Computed values

According to CCSD(T)//ωB97X-D3(BJ), the gas-phase dissociative electron attachment e⁻ + ScCl2(OMe) → ScCl(OMe) + Cl⁻ (remark: not checked against measurements) has a thermochemical threshold energy at 0 K of 1.79 eV.

At the HSE06 on r²SCAN geometries level, an O atom (bonded to 1 Ga and 3 Zn; 3.68 Å from the defect) at interstitial H (charge -1; as a hydroxyl; nearest metals Zn at 2.5 Å, Zn at 2.6 Å, Zn at 2.7 Å, Zn at 3.0 Å and Zn at 3.0 Å) in non-crystalline Ga-Zn oxide of metal composition Ga:Zn = 1:5 (remark: such values missed their lab check; a learned potential made the glass; it may ionize in a larger cell; metals trap two of the electrons, and in HSE06 such forms are almost never as stable as charge +1) shows a quadrupole coupling C_Q of ¹⁷O of -2.86 MHz.

According to a mean-field microkinetic model on rev-vdW-DF2 (worse than guessing on published processes), thermal ALD of Mo on Mo(110) from MoI4, then SiH4 (doses: 10 Pa for 2 s then 100 Pa for 10 s, with 5 s purges) (remark: this model missed its lab check; by-products leave only because the model's crowding weakens their binding; self-limited growth, with solid Mo3Si favoured) has a net Mo growth per cycle (300 °C) of 15 atoms/nm².

According to r²SCAN on r²SCAN+rVV10 geometries, a surface Zn atom (bonded to 3 O, and to C of the adsorbate; 1.6 Å below the adsorbate-free surface's top heavy atom) beside intact adsorbed GaMe3 on bare amorphous InGaZnO4 (coverage 0.86 per nm²) (remark: one small patch, and a learned potential made the glass; at best metastable, as a reacted form is lower) has a Bader charge of Zn (ground state) of 1.25 e and a Bader charge of Zn (with the core hole, counting its charge) of 1.76 e.